formula & symmetry & method & volume per atom [Å³/atom] \\
\hline
Mo$_4$S$_4$SeTe$_3$ & P3m1, trigonal & PBE+D3(BJ) & 20 \\